Computed values

Q: What does HSE give for a Ga atom (bonded to 4 O at 1.83 to 1.95 Å; 2.5 Å from the defect's centre; 5.1 Å into the amorphous InGa3Zn2O8 from the interface) at an O vacancy (charge 0; 4.1 Å into the amorphous InGa3Zn2O8 from the interface) in a stack of amorphous HfO₂ film on amorphous InGa₃Zn₂O₈ (remark: one small model of the interface; includes a wider rearrangement of the stack)?
A: The intrinsic-atomic-orbital (IAO) charge of Ga (ground state) is 1.03 e.

Task: estimate the HSE result for a Ga atom (bonded to 4 O at 1.85 to 1.87 Å; 5.2 Å into the amorphous InGaZnO4 from the interface) in a stack of amorphous SiO₂ film on amorphous InGaZnO₄ (remark: one small model of the interface).
Answer: intrinsic-atomic-orbital (IAO) charge of Ga (ground state) 1.07 e